zinc-blende SiGe, +2.4% biaxial strain in the (110) plane, other dimensions held by DFT (r2SCAN) => theoretical smallest direct gap 1.445 eV
BaHfP2O8 (P-3m1) by revPBE0 => theoretical smallest direct gap 7.142 eV